DFT results

gaseous Hdmap (name: 1-dimethylamino-2-propanol) was studied in CCSD(T)//ωB97X-D3(BJ), where its vertical ionization energy equals 8.84 eV and its IE_ad equals 7.63 eV. Within B2GP-PLYP-D3(BJ)//ωB97X-D3(BJ), gaseous AuF2 (name: gold difluoride) (remark: not checked against measurements; an electronic state is unsure) is found to have an IE_ad of 12.02 eV and a vertical electron affinity of 4.27 eV. water attack on cluster-modeled InP (In(OH)2(H2O)-PH2) with In-P bond rupture in aqueous solution (hydrolytic cleavage in neat water with 2 additional explicit waters) was studied in DLPNO-CCSD(T)/CBS//B3LYP-D4 plus ωB97M-V/SMD solvation (remark: this method missed its lab check; the change with temperature is unreliable; the metal has fewer neighbors than in many solids, so may react far more easily than its film; the metal may hold too few waters; ωB97M-V's barriers on metals are below measured ones), where its decadic logarithm of the Eyring–Polanyi rate per bond in s⁻¹ at 80 °C in neat water equals -3.6 and its decadic logarithm of the Eyring–Polanyi rate per bond in s⁻¹ at 160 °C in neat water equals -2.4. Within rev-vdW-DF2//r²SCAN+rVV10, the reaction O-H* + AlMe2(OiPr) → O-AlMe(OiPr)* + CH4 (first ligand exchange) on amorphous Ta2O5 with a surface OH concentration of 4.7 per nm² (periodic surface cell, 1.27 nm²) (remark: not checked against measurements; one patch of a glass that a learned potential made) is found to have a ΔE_ads before reaction (negative if bound) of -2.26 eV, a reaction energy with both reactants and products at infinite separation of -3.22 eV, a product-complex energy relative to the separated reactants (products adsorbed, not yet desorbed) of -3.42 eV and an energy cost of desorbing the gaseous product from the surface of 0.21 eV. Within PBE0-D3(BJ)//ωB97X-D3(BJ), the gas-phase dissociation GaMe(iPr) → Ga(iPr) + CH3 (remark: not checked against measurements) is found to have a bond cleavage energy at 0 K of 1.50 eV. an O vacancy holding one H in amorphous In-Ga-Zn oxide (In:Ga:Zn = 2:1:1) (mean over sites) was studied in HSE06 hybrid DFT (remark: a learned potential made the glass; not checked against measurements), where its vacancy-filling energy per H relative to H2 gas, with charge 0 empty and +1 filled and the Fermi energy at the conduction-band minimum (negative if favorable) equals -0.45 eV and its vacancy-filling energy per H relative to H2 gas, with charge +2 empty and +1 filled and the Fermi energy at the conduction-band minimum (negative if favorable) equals -0.45 eV. Within r²SCAN on r²SCAN+rVV10 geometries, a C atom (in C4H10N; bonded to 2 H, N and C; one of 2 alike) of reacted SiH2(NEt2)2 (split into C4H12NSi (on O) and C4H10N (on Si)) on SiO2 (amorphous, dried, strained and exposed Si, free OH: 1.4/nm²) (adsorbed at an areal density of 0.69/nm²) (remark: one small patch, and a learned potential made the glass; the surface is metastable, as it has a lower form; other products may be lower) is found to have a Bader atomic charge q(C) in the electronic ground state of 0.37 e, a QTAIM charge of C in the presence of the core hole, including the hole's charge of -0.72 e, a gain in QTAIM electron population of the adsorbate due to the core hole (exaggerates the charge transfer) of 0.10 and a spread of the C 1s initial-state shifts across like atoms (highest minus lowest) of 0.13 eV. adsorbed CH3NH2 on Si-terminated CoSi2(111) was studied in detailed balance with unit sticking on optB88-vdW//rev-vdW-DF2 (remark: the same calculation in rev-vdW-DF2 missed its lab check on binding energies), where its log10 k_des (s⁻¹) at 200 °C equals 5.3, its log10 k_des (s⁻¹) at 300 °C equals 7.2 and its log10 k_des (s⁻¹) at 400 °C equals 8.5. A Ga atom (bonded to 4 O; 3.14 Å from the defect) at interstitial H (charge -1; as H on metal; nearest metals Ga at 1.6 Å, Zn at 1.7 Å, Ga at 3.1 Å, Ga at 3.1 Å and Ga at 3.1 Å) in low-density amorphous InGaZnO4 (5.53 g/cm³) was studied in r2SCAN meta-GGA (remark: such values missed their lab check; a learned potential made the glass; usually not the lowest form at this charge; the sign means little, as η is near 1), where its ⁷¹Ga quadrupole coupling C_Q (eQV_zz/h) equals -15.6 MHz and its electric field gradient asymmetry parameter equals 0.94. Within DFT (PBEsol), a single Rh adatom at an Mg-substituted A-type step of Rh(111), with every second edge atom replaced by Mg (remark: the same calculation in r2SCAN+rVV10 missed its lab check on barriers; the adatom is metastable, as it's lower once it enters or rearranges the surface; the added element's arrangement is assumed) is found to have a hopping activation energy on the upper side of the step, on the terrace of 0.188 eV, a hopping activation energy along the base of the step of 0.884 eV, a step-down diffusion barrier via the hopping mechanism, relative to the upper-edge site of 1.344 eV, an E_ES (hopping), descent saddle relative to terrace saddle of 1.000 eV, a step-down diffusion barrier via atomic exchange, relative to the upper-edge site of 0.230 eV and an Ehrlich–Schwöbel barrier via atomic exchange (saddle-point energy at the step minus that on the terrace) of -0.115 eV. neutral loss of NH2 on electron ionization of gaseous SnF(NH2)2 (products: SnF(NH2)⁺ + NH2 + 2 e⁻) was studied in B2GP-PLYP-D3(BJ)//ωB97X-D3(BJ) (remark: not checked against measurements), where its thermochemical threshold at 0 K equals 10.09 eV. Within PBEsol + Boltzmann transport with a constant mean free path, Ba3CrN3 (space group P63/m) (r2SCAN structure) (remark: the same calculation in r2SCAN missed its lab check; the structure isn't fully relaxed; a component's sign depends on the scattering that is assumed; so anisotropic that a polycrystal's value can lie far from the mean; numerically unsure, as it hardly conducts in one direction) is found to have a low-field ordinary Hall constant at 295 K for a field applied along the a direction (positive if hole-like) of -4.97 ×10⁻¹⁰ m³/C, an initial slope dρ_H/dB of the ordinary Hall resistivity at 295 K for B ∥ c (negative if electron-like) of 495 ×10⁻¹⁰ m³/C and a directional mean of the ordinary Hall coefficient for ω_cτ ≪ 1 at 295 K (R_H < 0 for electrons) of 162 ×10⁻¹⁰ m³/C. Pt on the C site in 4H-carborundum (at the 2a Wyckoff position with 4 Si nearest neighbours, average distance 1.89 Å) was studied in r²SCAN with HSE06 band edges, where its ZPL (h⁺ capture at q = +1) equals 2.09 eV, its lattice relaxation energy for hole capture by the +1 charge state equals 0.55 eV, its average phonon energy for hole capture in charge state +1 equals 52 meV, its classical hole capture barrier from the configuration coordinate diagram (initial charge +1) equals 1.07 eV and its 300 K emission peak width (FWHM) for capture of a VBM hole by the +1 charge state equals 0.46 eV. Within B2GP-PLYP-D3(BJ)//ωB97X-D3(BJ), electron-impact ion-pair formation of Ni⁺ and H⁻ from gas-phase NiH (remark: not checked against measurements; the double hybrid and the other functionals disagree; spin-contaminated) is found to have a thermochemical threshold at 0 K of 9.08 eV. Within ωB97M-V/C-PCM//B3LYP-D4, wet-chemical oxidation of the Ge-H bond in Ge(GeH3)3-H (cluster model for Ge) with an aqueous H2O2 solution (one-step oxidation, [etchant] = 1 M, 3 extra explicit H2O) (remark: this method missed its lab check) is found to have a Gibbs free energy of the reactant complex relative to the separated reactants at 25 °C of 46.3 kJ/mol and a relative Gibbs energy of the post-reaction complex (25 °C, separated reactants as zero) of -324.0 kJ/mol. Within RPBE, W at the Ru(0001)/N-terminated WC-type TaN(0001) coincidence interface (1 solute per 1.01 nm², 16:13 surface unit cell match, twist angle 13.9°, TaN strain 2.2% and 2.2%) (remark: the same calculation in r2SCAN missed its lab check; an idealized interface, with no sites tried inside the TaN; the fracture surfaces are metastable) is found to have a Rice-Wang change in work of separation per solute atom, solute on the Ru fracture surface (negative if embrittling) of 0.22 eV. Within transition-state theory on ωB97M(2)//PBE0-D3(BJ), the gas-phase reaction GaH2F → GaH + HF (remark: not checked against measurements) is found to have a decadic logarithm of k∞ in s⁻¹ at a temperature of 200 °C of -12.8, a decadic logarithm of k∞ in s⁻¹ at a temperature of 300 °C of -8.1 and a decadic logarithm of k∞ in s⁻¹ at a temperature of 400 °C of -4.9. Within r²SCAN ΔSCF on HSE06 geometries, a Zr atom (bonded to 7 O at 2.00 to 2.61 Å; 5.8 Å into the amorphous ZrO2 from the interface) in a stack of amorphous ZrO2 film on amorphous SiO2 (remark: atoms' shifts narrowly missed their lab check; one small model of the interface) is found to have a zirconium 3d binding energy minus its average over the interior of the amorphous ZrO2 layer of 0.25 eV. defect complex of an oxygen vacancy and an added hydrogen atom near the a-SiO2/a-InGaZnO4 heterointerface (0.3 Å into the a-SiO2 from interface 1) was studied in r2SCAN meta-GGA (remark: one site in one model; not checked against measurements), where its energy required to remove the H atom to a free neutral atom at fixed defect charge +1 equals 3.86 eV. Within r²SCAN+rVV10, the reaction Cl(surface) + 1/2 F2(g) → F(surface) + 1/2 Cl2(g) on F-exchanged Si(100)-(2×1):Cl (one Cl per dimer atom) with 3.4 Cl per nm² converted to F (1.18 nm^2 surface supercell) (remark: this method missed its lab check on metals) is found to have a mean ΔE_rxn from zero up to this coverage of -2.03 eV. the reaction CH3CH2I* → CH2CH2I* + H* on Ru(0001) precovered with 5.9 CH3 per nm² (1.02 nm² cell) was studied in RPBE//rev-vdW-DF2 (remark: an adsorbed state may be short-lived; the saddle is mainly another motion than the bond's breaking; further bonds break past the saddle; the top lies below the separated reactants or products), where its reverse activation barrier from the separately adsorbed products equals -0.55 eV. The reaction SiH2Cl2(g) → SiHCl2* + H* (dissociative adsorption) at the two atoms of one dimer (bare Si and bare Si) on clean silicon (001) 2×1 surface with one germanium atom in the nearest like top-layer site not bonded to the site (periodic surface cell, 2.36 nm²) was studied in r²SCAN+rVV10 (remark: not checked against measurements), where its ΔE_ads before reaction (negative if bound) equals -0.50 eV and its product energy referenced to the separated reactants equals -2.37 eV. The reaction Si-O + H2O → Si-OH + H-O of one molecule with one Si-O bond in fluorosilicate glass (SiOF) with 7 atomic percent fluorine (model composition Si36F8O68) (at one Si–O–Si bridge of 123° chosen for a low-energy transition state and product, scissile bond 1.63 Å, 4 O around the attacked Si, 2 Si around the leaving O) was studied in r²SCAN+rVV10 (remark: this method missed its lab check on reaction energies; the glass is a bond-switching model), where its reaction energy ΔE referenced to the isolated molecule and the bare glass, negative if favorable equals -0.46 eV. In on the Si site in Si2CN4 (silicon carbodiimide nitride) (space group Aea2) (at chemical potentials of -0.23 eV (In) and -2.98 eV (Si) with respect to the elemental reference phases) was studied in r²SCAN with HSE06 band edges (remark: the host itself is unstable; the chemical potentials are unsure; not converged with the cell's size; an unsure finite-size correction; not checked against measurements), where its formation energy at the VBM for charge state -3 equals 14.08 eV.